Ba2Mg (101) (I4/mcm), 11.2 Å thick film by GGA-PBEsol => computed band gap 0.00 eV
TiAlO3 (R3c), neutral Ti vacancy, 40-atom host supercell by r²SCAN => mean density of states in a window of roughly ±0.4 eV centred on EF 0.240 states/eV per atom, spin polarization near the Fermi level 98.83 %, total magnetization of the cell 4 μ_B, largest local spin magnetic moment μ_spin 0.493 μ_B
FeMn (Pm-3m) by GGA-PBEsol => ⟨vF⟩ 3.227 10⁵ m/s, spin polarization near the Fermi level 47.43 %, largest local spin magnetic moment μ_spin 1.717 μ_B
InGa3Se2S2 (P3m1), Si at the Ga position (next to 1 Ga and 3 Se), substituted fraction x = 1/12 by PBE+D3(BJ) (remark: doubtful) => computed largest spacing between adjacent energy levels near the Fermi level 0.772 eV
YCl, Te substituting for Cl in a sheet, 1 in 18 by GGA-PBEsol => cell length a 3.700 Å, thickness between the outermost atoms 6.787 Å, mean distance between the dopant and its 3 nearest neighbours 2.951 Å, relative change in area per atom 2.171 %
Sr2PbSnO6 (C2/m) by GGA-PBE => atomic volume 14.6 Å3/atom
Mo4S3Se4Te (Pm), As at the Se position (site 4 of 4), substituted fraction x = 1/8 by PBE+rVV10L (remark: doubtful: it includes the strain energy of another functional's geometry) => ΔE_sub 1.40 eV
chalcopyrite AgGaSe2, Zn at the Ag position, substituted fraction x = 1/8 by GGA-PBE => cell length a 6.014 Å, lattice parameter c 11.41 Å, mean distance between the dopant and its 4 nearest neighbours 2.552 Å, change in average atomic volume 0.337 %
AgCu2 (11-20) (P-3m1), 4.0 Å thick film by EAM (force field) => specific surface energy 1.43 J/m2
Ni2GeSi (Pmc21) by GGA-PBEsol => cell length a 3.428 Å, b 5.628 Å, lattice parameter c 5.182 Å, density ρ 7.245 g/cm³, average nearest-neighbor distance 2.293 Å, shortest interatomic distance 2.269 Å
Cd4Te2SeS (P-42m) by GGA-PBEsol => density ρ 5.665 g/cm³, average nearest-neighbor distance 2.626 Å, cell length a 6.217 Å, lattice parameter c 6.188 Å, avg. distance from Se to its 4 NNs 2.655 Å, avg. distance from Te to its 4 NNs 2.773 Å
InZrCN (P4/mmm), (110) surface, 4.6 Å film by PET-MAD-S 1.6 (machine-learned potential) => specific surface energy 0.85 J/m2
KNaAg4S3 (Cm) by rSCAN => computed band gap 0.22 eV
Pt2Pd3 (C2/m) by PET-OMat-S (machine-learned potential) => bulk modulus B 196 GPa
InGaAsSb (11-20) (P3m1), 8.7 Å thick film by PBE+D4 (remark: doubtful: it includes the strain energy of another functional's geometry) => specific surface energy 0.58 J/m2
ZrSnSe4 (P2/m), Sb at the Sn position, biaxial ε∥ = -3% in (100) (parent hex. {0001}), 1/4 substitution by optB88-vdW => mean density of states in a window of roughly ±0.4 eV centred on EF 0.229 states/eV per atom
Hg2STe (R3m) by GGA-PBEsol => mean density of states in a window of roughly ±0.2 eV centred on EF 0.092 states/eV per atom
Bi4Sb2S9, freestanding sheet by vdW-DF-C09 => ionization potential 6.08 eV
ScCu2 (I4/mmm), Pt at the Cu position, substituted fraction x = 1/18 by GGA-PBE => ΔE_sub -1.61 eV
Hf2Si3C5 (P3m1), B at the C position (site 5 of 5), substituted fraction x = 1/15 by GGA-PBE => total magnetization of the cell 1 μ_B, largest local spin magnetic moment μ_spin 0.310 μ_B
Mn4Se3Te (Amm2) by PBE+D3(BJ) => net magnetization 0.70 μB per atom
GeSi2C2Sn (I-4m2) by WC => mean density of states in a window of roughly ±0.2 eV centred on EF 0.129 states/eV per atom
NiWO4 (001) (P2/c), 4.9 Å thick film by HSE => net magnetization 0.33 μB per atom
ZrTi2Se6, freestanding sheet by GGA-PBE => workfunction 5.31 eV